* amorphous HfO2 surface bearing 6.7 OH groups per nm², reaction MoO2Cl2 → MoO2Cl* + Cl* at a full inhibitor layer of butanethiol (bound by BuSH + OH* → C4H9S* + H2O; 3.3 per nm²), 1.19 nm² periodic slab, gas held at 10 Pa: transition-state theory on r²SCAN+rVV10 (remark: not checked against measurements; from a constrained structure, not a true saddle; one patch of a glass that a learned potential made; the product can fall back, so it assumes a further step that takes 1 s; with estimated vibrations) log₁₀ of the net reaction rate per surface site (s⁻¹) at 250 °C, side reactions ignored -7.2, log₁₀ of the net reaction rate per surface site (s⁻¹) at 400 °C, side reactions ignored -8.6, log₁₀ of the net reaction rate per surface site (s⁻¹) at 550 °C, side reactions ignored -9.5
* amorphous Al2O3 with 7.2 OH per nm², reaction [C2H5O]* + Mo(PhEt)2 → [C2H5O]Mo(PhEt)* + PhEt (Mo(PhEt)2 = bis(ethylbenzene)molybdenum) at a full inhibitor layer of ethanol (bound by EtOH + OH* → C2H5O* + H2O; 5.4 per nm²), 1.11 nm² cell, gas at 10 Pa: transition-state theory on r²SCAN+rVV10 (remark: not checked against measurements; an unconfirmed saddle; crowded by its periodic images; one patch of a glass that a learned potential made; the separated products may be too high; the slab has a lower form; with estimated vibrations) log₁₀ of the net reaction rate per surface site (s⁻¹) at 150 °C, side reactions ignored -26.9, log₁₀ of the net reaction rate per surface site (s⁻¹) at 250 °C, side reactions ignored -22.2, log₁₀ of the net reaction rate per surface site (s⁻¹) at 350 °C, side reactions ignored -19.0
* amorphous SiO2 surface bearing 4.1 OH groups per nm², reaction SiMe3(NHSiMe3) → hmds* + H* (by N-H scission, opening one of the surface's Si-O bonds; SiMe3(NHSiMe3) = hexamethyldisilazane), 1.45 nm² periodic slab, gas held at 10 Pa: transition-state theory on HSE06-D3(BJ)//r²SCAN+rVV10 (remark: r2SCAN+rVV10 missed its lab check on sticking probabilities; one patch of a glass that a learned potential made; the adsorbed and transition states count from slightly different forms of the surface; the product can fall back, so it assumes a further step that takes 1 s; the slab has a lower form; with estimated vibrations) log₁₀ of the net reaction rate per surface site (s⁻¹) at 150 °C, side reactions ignored -9.5, log₁₀ of the net reaction rate per surface site (s⁻¹) at 250 °C, side reactions ignored -10.7, log₁₀ of the net reaction rate per surface site (s⁻¹) at 350 °C, side reactions ignored -11.6, log₁₀ of the net reaction rate per surface site (s⁻¹) at 450 °C, side reactions ignored -12.3
* a-MoO3 with 4.1 OH/nm² (Mo native oxide model), reaction Hf(OtBu)4 → Hf(OtBu)3* + OtBu* (Hf(OtBu)4 = tetrakis(tert-butoxo)hafnium), 1.46 nm² periodic slab, gas held at 10 Pa: transition-state theory on rev-vdW-DF2//r²SCAN+rVV10 (remark: this method missed its lab check on sticking probabilities; crowded by its periodic images; from a constrained structure, not a true saddle; one patch of a glass that a learned potential made; the product can fall back, so it assumes a further step that takes 1 s; with estimated vibrations) log₁₀ of the net reaction rate per surface site (s⁻¹) at 150 °C, side reactions ignored 0.9, log₁₀ of the net reaction rate per surface site (s⁻¹) at 250 °C, side reactions ignored -2.6, log₁₀ of the net reaction rate per surface site (s⁻¹) at 350 °C, side reactions ignored -5.0, log₁₀ of the net reaction rate per surface site (s⁻¹) at 450 °C, side reactions ignored -6.7
* bare W(110) surface, reaction PhNMe2 → C8H10N* + H* (by C-H scission; PhNMe2 = N,N-dimethylaniline), 1.13 nm² periodic slab, gas held at 10 Pa: transition-state theory on rev-vdW-DF2//r²SCAN+rVV10 (remark: this method missed its lab check on sticking probabilities) log₁₀ of the net reaction rate per surface site (s⁻¹) at 150 °C, side reactions ignored 4.3, log₁₀ of the net reaction rate per surface site (s⁻¹) at 250 °C, side reactions ignored 4.3, log₁₀ of the net reaction rate per surface site (s⁻¹) at 350 °C, side reactions ignored 4.3, log₁₀ of the net reaction rate per surface site (s⁻¹) at 450 °C, side reactions ignored 4.3
* Cu2O(100) with bridging OH at an areal density of 5.6/nm², standing in for copper's native oxide, reaction O-H* + MoCl5 → O-MoCl4* + HCl at a full inhibitor layer of acetic acid (bound by AcOH + OH* → C2H3O2* + H2O; 5.6 per nm²), less one molecule per cell,, 1.43 nm² periodic slab, gas held at 10 Pa: transition-state theory on r²SCAN+rVV10 (remark: not checked against measurements; an unconfirmed saddle; the separated products may be too high; with estimated vibrations) log₁₀ of the net reaction rate per surface site (s⁻¹) at 250 °C, side reactions ignored 1.7, log₁₀ of the net reaction rate per surface site (s⁻¹) at 400 °C, side reactions ignored 3.8, log₁₀ of the net reaction rate per surface site (s⁻¹) at 550 °C, side reactions ignored 3.5
* bare Ru(0001) surface, reaction MoO2Cl2 → MoOCl2* + O* at a full inhibitor layer of pyridine (bound by pyridine → pyridine*; 2.5 per nm²), 1.57 nm² periodic slab, gas held at 10 Pa: transition-state theory on r²SCAN+rVV10 (remark: not checked against measurements; the product can fall back, so it assumes a further step that takes 1 s; with estimated vibrations) log₁₀ of the net reaction rate per surface site (s⁻¹) at 250 °C, side reactions ignored -9.7, log₁₀ of the net reaction rate per surface site (s⁻¹) at 400 °C, side reactions ignored -7.6, log₁₀ of the net reaction rate per surface site (s⁻¹) at 550 °C, side reactions ignored -6.2
* clean TiN (100) facet, reaction [C2H5O]* + Mo(NtBu)2(NMe2)2 → NMe2* + [C2H5O]Mo(NtBu)2(NMe2) (Mo(NtBu)2(NMe2)2 = bis(tert-butylimido)bis(dimethylamido)molybdenum) at a full inhibitor layer of ethanol (bound by EtOH → C2H5O* + ½ H2; 6.7 per nm²), 1.78 nm² periodic slab, gas held at 10 Pa: transition-state theory on rev-vdW-DF2//r²SCAN+rVV10 (remark: not checked against measurements; from a constrained structure, not a true saddle; the final products' energy is unknown; with estimated vibrations) log₁₀ of the net reaction rate per surface site (s⁻¹) at 150 °C, side reactions ignored -62.3, log₁₀ of the net reaction rate per surface site (s⁻¹) at 250 °C, side reactions ignored -51.8, log₁₀ of the net reaction rate per surface site (s⁻¹) at 350 °C, side reactions ignored -44.7